DFT results

Compound & Space group & Theory & Remark & Maximum zone-center phonon frequency (no LO-TO splitting) [cm^-1] \\
\hline
TaAg$_{6}$Sb & #123 & PBEsol & without LO-TO splitting & 163 \\
ScFe$_{2}$Ga$_{4}$ & #139 & MACE-MPA-0 (machine-learned potential) & without LO-TO splitting & 270 \\